Calculated properties

Task: estimate the r2SCAN result for the InLi5Tl(11-20) surface (space group R3m, No. 160) (film 9.1 angstroms in thickness).
Answer: work function φ 3.53 eV

Task: estimate the PBEsol result for the 3R-CuO2Rh(10-10) surface (film 5.3 angstroms in thickness).
Answer: work function φ 5.03 eV

Q: What does PBE+D3(BJ) give for a nanosheet of HfS4V (space group P2/c, No. 13) (layer number N = 1)?
A: The work function φ is 5.78 eV.

Task: estimate the PBE result for the (11-20) surface of InGaN2 (space group R-3m) (7.8 Å film).
Answer: work function φ 4.45 eV

Q: What does LDA give for a nanosheet of MoSe4Ta (space group C2/m, No. 12) (layer number N = 1)?
A: The work function φ is 5.73 eV.

Q: What does PBEsol give for a thin film exposing the (11-20) face of InN2Sc (parent-cubic {110} orientation, thickness of about 8 Å, with replacement of the outermost nitrogen by antimony)?
A: The work function φ is 4.19 eV.

Task: estimate the rev-vdW-DF2 result for the (10-10) surface of SnGe (space group P-3m1) (11.1 Å film, hydrogen-capped).
Answer: work function φ 4.11 eV

Task: estimate the r2SCAN result for the Ge2Si2TiZr(100) surface (space group C2, No. 5) (film 6.6 angstroms in thickness).
Answer: work function φ 4.12 eV